Computed values

According to r2SCAN meta-GGA, AgO2Y (R-3m) has a shear modulus of 30.9 GPa and a Young's modulus of 85.2 GPa.

At the r²SCAN+rVV10 level, Cd9Cs8Te15 (Cm) shows a shear modulus of 8 GPa and a Young's modulus of 20 GPa.